Computed values

| crystal | case | functional | remark | shift of the electron barrier (positive if the effective work function rises) [eV] |
|---|---|---|---|---|
| O vacancy (V_O) in an MIM stack of monoclinic HfO2(010) with TiN(001) electrodes, 3.7 more O atoms/nm² | in monoclinic HfO2, 4.3 Å from the outermost electrode layer at interface 1, site with 4 Hf nearest neighbours, areal density 9.4×10¹³ cm⁻² | r²SCAN | one site in one model; includes a wider rearrangement of the stack; only its sign was checked against measurements | -0.21 |
| substitutional H at the O site in orthorhombic Hf0.5Zr0.5O2 between TiN(111) electrodes with an excess of 5.6 O per nm² | interface #1, 1.9 Å from the electrode's outermost atomic layer, first shell of 2 Hf and 3 Ti, 6.3×10¹³/cm² | r²SCAN | one site in one model; the oxide holds a little charge at the Fermi level; only its sign was checked against measurements | 0.12 |